Compound	Case	Theory	Remark	Average nearest-neighbour bond length in cation plane 1 counted inwards from the surface (mean of upper and lower faces) [Å]	Average nearest-neighbour bond length in cation plane 2 counted inwards from the surface (mean of upper and lower faces) [Å]	Average nearest-neighbour bond length in cation plane 3 counted inwards from the surface (mean of upper and lower faces) [Å]
unsupported 5-cation-layer HfO2 (111) slab cleaved from the monoclinic P21/c phase	with 4 H2O taken up on each face per 49 Å² cell	r2SCAN+rVV10	not checked against measurements	2.128	2.123	2.124